Computed values

- AlAsO₄ (aluminium arsenate) (Cmcm): r2SCAN meta-GGA CBM effective mass 0.42 m₀
- TlSbCl₆ (C2/c): r2SCAN+rVV10 CBM effective mass 4.40 m₀
- GdLaO₂Te (I4mm): r2SCAN meta-GGA CBM effective mass 3.30 m₀
- ScInB₂O₆ (R3̄): r2SCAN meta-GGA CBM effective mass 0.75 m₀
- sulvanite-type copper vanadium selenide: r2SCAN meta-GGA CBM effective mass 2.00 m₀
- Ag₂SiTe₃ (Cc): r2SCAN+rVV10 CBM effective mass 0.14 m₀
- NpTb₃Rb₄S₈ (R3̄m): r2SCAN+rVV10 CBM effective mass 0.54 m₀
- MgCaNa₂Sb₂ (Pmc2₁): r2SCAN+rVV10 CBM effective mass 0.69 m₀
- C15H10ClNOS2 (P-1): r2SCAN+rVV10 CBM effective mass 11.00 m₀
- MgCa₂F₆ (P4₂/mnm): r2SCAN meta-GGA CBM effective mass 0.60 m₀
- Pt₄Ti₃Sb₄ (I4̄2m): r2SCAN meta-GGA CBM effective mass 1.00 m₀
- RaPtCm₂O₅ (P4/mbm): r2SCAN meta-GGA CBM effective mass 6.50 m₀
- C15H8F5NO3 (P21): r2SCAN+rVV10 CBM effective mass 9.80 m₀
- Cs2AgU2S6 (C2/m): r2SCAN+rVV10 CBM effective mass 5.70 m₀
- Cs2LiAlP2 (Ibam): r2SCAN+rVV10 CBM effective mass 0.72 m₀
- C3HI2NS (P21/c): r2SCAN+rVV10 CBM effective mass 2.40 m₀